- Hf2Se6Zr (R-3), neutral Zr self-interstitial, supercell of 36 atoms: r2SCAN+D3(BJ)-ATM calculated energy separation between the highest filled and lowest empty states 0.000 eV
- AlGaPSb (P3m1), neutral P antisite on the Ga site, supercell of 36 atoms: revTPSS calculated energy separation between the highest filled and lowest empty states 0.000 eV
- Sb4SeTe5 (P-1), neutral Sb interstitial, 30-atom cell: r2SCAN+rVV10 calculated energy separation between the highest filled and lowest empty states 0.000 eV
- B6C3S2Se, substitutional Sb impurity at the S site in a sheet, sublattice concentration 1/6: PBEsol (remark: doubtful: the moment doesn't fit the electron count, so bands are partly filled on this k-mesh) calculated energy separation between the highest filled and lowest empty states 0.000 eV
- cubic BaO3Sn, neutral vacancy on the O sublattice, supercell of 40 atoms: PW91 calculated energy separation between the highest filled and lowest empty states 0.090 eV
- AsGa3PSb (P3m1), substitutional Cd impurity at the Ga site (next to 1 As and 3 P), sublattice concentration 1/12: PBE calculated energy separation between the highest filled and lowest empty states 0.000 eV
- Ge9Si (Cm), neutral Si antisite on the Ge site (site 2 of 9), supercell of 30 atoms: GFN1-xTB (tight binding) calculated energy separation between the highest filled and lowest empty states 0.135 eV
- Ga3InN4 (P3m1), substitutional C impurity at the N site (site 3 of 4), x_C = 25%: PBE calculated energy separation between the highest filled and lowest empty states 0.000 eV
- CdSnO3 (R32), Sb substituting for Sn, 1 in 6: PBE calculated energy separation between the highest filled and lowest empty states 0.000 eV
- t-Se, Bi substitutional, x_Bi = 3.7%: PBE+D3(BJ) calculated energy separation between the highest filled and lowest empty states 0.000 eV
- Pb3S3Se2Sn2 (Cm), neutral vacancy on the Pb sublattice (site 2 of 3), supercell of 30 atoms: LDA calculated energy separation between the highest filled and lowest empty states 0.000 eV
- Si7Sn (P-43m): LDA calculated energy separation between the highest filled and lowest empty states 0.090 eV
- MoSTe3W (P3m1), substitutional Bi impurity at the Mo site, sublattice concentration 1/4: LDA calculated energy separation between the highest filled and lowest empty states 0.000 eV
- CdHgSTe (R3m): PBEsol+D3(BJ)+U calculated energy separation between the highest filled and lowest empty states 0.000 eV
- MoSe4W (P-3m1), substitutional Br impurity at the Se site (site 2 of 4), sublattice concentration 1/24: PBE+D3(BJ) calculated energy separation between the highest filled and lowest empty states 0.000 eV
- Bi6SeTe5 (P3m1): PBE+D3(BJ) calculated energy separation between the highest filled and lowest empty states 0.099 eV
- rhombohedral Sb2Te3 (R-3m), As substituting for Te (6-fold site), 1 in 21: PBE+D3(BJ) calculated energy separation between the highest filled and lowest empty states 0.000 eV
- Al6As5Sb (P3m1), neutral vacancy on the As sublattice (site 2 of 5), supercell of 36 atoms: revPBE+D3(BJ) calculated energy separation between the highest filled and lowest empty states 0.000 eV
- beta-Ge3N4 (P63/m), substitutional C impurity at the N site (site 1 of 2), sublattice concentration 1/24: r2SCAN calculated energy separation between the highest filled and lowest empty states 1.713 eV
- NaBiSe2 (R3m), neutral Se interstitial, 32-atom cell: LDA calculated energy separation between the highest filled and lowest empty states 0.101 eV
- GeIn6N8Zn (P3m1): PW91 calculated energy separation between the highest filled and lowest empty states 0.000 eV
- InAlAsBi (R3m), Ge substituting for As, 1 in 7: PBEsol calculated energy separation between the highest filled and lowest empty states 0.000 eV
- Sb4Se3Te3 (P-1), substitutional P impurity at the Se site (6-fold site), sublattice concentration 1/9: r2SCAN+rVV10 calculated energy separation between the highest filled and lowest empty states 0.000 eV
- CdFPPb (P4/nmm), neutral Pb antisite on the P site, supercell of 32 atoms: LDA calculated energy separation between the highest filled and lowest empty states 0.000 eV
- Sn2SeTe (R-3m), As substituting for Se, 14.3% As: PBEsol calculated energy separation between the highest filled and lowest empty states 0.000 eV
- As5In6PbSr3 (P31m), dopants close together: r2SCAN calculated energy separation between the highest filled and lowest empty states 0.000 eV
- STeW (P-6m2), neutral vacancy on the Te sublattice, supercell of 24 atoms: HSE06 calculated energy separation between the highest filled and lowest empty states 0.036 eV
- AsIn3N2 (P63mc), neutral As antisite on the In site (next to 4 N), supercell of 36 atoms: LDA calculated energy separation between the highest filled and lowest empty states 0.000 eV
- AsBrCd2 (R3m), substitutional Ga impurity at the Cd site (3-fold site), sublattice concentration 1/14: LDA calculated energy separation between the highest filled and lowest empty states 0.000 eV
- Al4As3GaSb2 (Cm), neutral Sb antisite on the Al site (site 1 of 4), supercell of 30 atoms: PBE calculated energy separation between the highest filled and lowest empty states 0.000 eV
- Ga2In2Se3Te (P3m1), substitutional Si impurity at the Ga site (next to 1 In and 3 Se), sublattice concentration 1/8: PBE0 calculated energy separation between the highest filled and lowest empty states 0.000 eV
- γ-InSe: LDA calculated energy separation between the highest filled and lowest empty states 0.092 eV